the aqueous reaction HOCl + Si(OH)2(SiH3)2 → HCl + Si(OH)2(SiH3)(OSiH3), undissociated molecules at 1 mol/L in pure water, no explicit solvent by r2SCAN-D4/SMD//B3LYP-D4 (remark: checked against only a few measurements) -> ΔG of reaction (25 °C) -453.2 kJ/mol
the aqueous reaction H3PO4 + [Si(O)(OSiH3)3]⁻ → [Si(O)(OSiH3)2(OP(O)(OH)2)]⁻ + SiH3(OH), undissociated molecules at 1 mol/L in pure water, no explicit solvent by PBE0-D3(BJ)/SMD//B3LYP-D4 (remark: checked against only a few measurements) -> ΔG of reaction (25 °C) -65.7 kJ/mol
conversion of HOCl and SiH(SiH3)(OSiH3)2 to HCl and Si(OH)(SiH3)(OSiH3)2 in an aqueous medium, undissociated molecules at 1 mol/L in pure water, no explicit solvent by r2SCAN-D4/SMD//B3LYP-D4 (remark: checked against only a few measurements) -> ΔG of reaction (25 °C) -365.2 kJ/mol
conversion of H2O and Si(OH)3(SiH2PH2) to Si(OH)4 and SiH3(PH2) in an aqueous medium, undissociated molecules at 1 mol/L in pure water, no explicit solvent by LC-ωPBE-D3(BJ)/SMD//B3LYP-D4 (remark: checked against only a few measurements) -> ΔG of reaction (25 °C) -112.9 kJ/mol
aqueous reaction S(O)2(OH)(OOH) + H16O2Si10 (SMILES O[Si]1(O)[SiH]2[SiH2][SiH]3[SiH2][SiH]([SiH2]2)[SiH2][SiH]1[SiH2]3) → H2SO4 + H16O3Si10 (SMILES O[Si]1(O)O[SiH]2[SiH2][SiH]3[SiH2][SiH]([SiH2]2)[SiH2][SiH]1[SiH2]3), undissociated molecules at 1 mol/L in pure water, no explicit solvent by ωB97M-V/C-PCM//B3LYP-D4 (remark: checked against only a few measurements) -> ΔG of reaction (25 °C) -538.1 kJ/mol
reaction between SiF3(Si(GeH3)2(SiH3)) and H2O2 forming SiF3(OSi(GeH3)2(SiH3)) and H2O in aqueous solution, undissociated molecules at 1 mol/L in pure water, no explicit solvent by PBE0-D3(BJ)/SMD//B3LYP-D4 (remark: checked against only a few measurements) -> ΔG of reaction (25 °C) -476.7 kJ/mol
conversion of CH3C(O)OOH and GeF(OH)(SiH3)2 to CH3COOH and GeF(OH)(SiH3)(OSiH3) in an aqueous medium, undissociated molecules at 1 mol/L in pure water, no explicit solvent by ωB97M-V/C-PCM//B3LYP-D4 (remark: checked against only a few measurements) -> ΔG of reaction (25 °C) -457.5 kJ/mol
reaction producing Ga(OH)2(NH2)(H2O) plus GaF2(OH)(H2O) from Ga(OH)2(NHGaF(OH)(H2O))(H2O) and HF in aqueous medium, undissociated molecules at 1 mol/L in pure water, no explicit solvent by ωB97M-V/C-PCM//B3LYP-D4 (remark: checked against only a few measurements) -> ΔG of reaction (25 °C) -31.4 kJ/mol
reaction H2O2(aq) + Si(OH)3(Si(GeH3)(SiH3)2)(aq) → H2O(aq) + Si(OH)3(OSi(GeH3)(SiH3)2)(aq), undissociated molecules at 1 mol/L in pure water, no explicit solvent by DLPNO-CCSD(T)/CBS//B3LYP-D4 plus ωB97M-V/SMD solvation (remark: checked against only a few measurements) -> ΔG of reaction (25 °C) -522.6 kJ/mol
aqueous reaction H2O2 + H16Ge10O2 (SMILES [OH][Ge]1([OH])[GeH]2[GeH2][GeH]3[GeH2][GeH]([GeH2]2)[GeH2][GeH]1[GeH2]3) → H2O + H16Ge10O3 (SMILES [OH][Ge]1([OH])[O][GeH]2[GeH2][GeH]3[GeH2][GeH]([GeH2]2)[GeH2][GeH]1[GeH2]3), undissociated molecules at 1 mol/L in pure water, no explicit solvent by PBE0-D3(BJ)/SMD//B3LYP-D4 (remark: checked against only a few measurements) -> ΔG of reaction (25 °C) -345.5 kJ/mol
conversion of NH2OH and SiH2(OH)(SiH3) to SiH2(OH)(ONH2) and SiH4 in an aqueous medium, undissociated molecules at 1 mol/L in pure water, no explicit solvent by r2SCAN-D4/SMD//B3LYP-D4 (remark: checked against only a few measurements) -> ΔG of reaction (25 °C) -101.9 kJ/mol
aqueous reaction between SiF3(N(CH3)2) and HF yielding CH3(NHCH3) plus SiF4, undissociated molecules at 1 mol/L in pure water, no explicit solvent by r2SCAN-D4/SMD//B3LYP-D4 (remark: checked against only a few measurements; the continuum hydrates HF too weakly) -> ΔG of reaction (25 °C) -66.9 kJ/mol